Calculated properties

When the Mg-vacancy pair (Mg$_\text{Si}$–V$_\text{C}$) in 4H-silicon carbide [P6$_{3}$mc, No. 186] (4H polytype, charge +1, spin 1/2, on the hexagonal site of Si and the quasi-cubic site of C, about C1 symmetry, nucleus: C with 4 Si at 1.88 to 1.89 Å, 2.91 Å from the atom with the most spin, the highest in isotropic coupling's size of 3 such) is calculated with DD-PBE0 on HSE06 geometries, the ¹³C isotropic hyperfine parameter a$_{iso}$ is 11.3 MHz, the anisotropic ¹³C HFC A$_{aniso}$ (A∥ = A$_{iso}$ + 2A_aniso) is 6.03 MHz and the ∫(ρ↑ − ρ↓) dV over the atom's Voronoi cell is 0.054 electrons.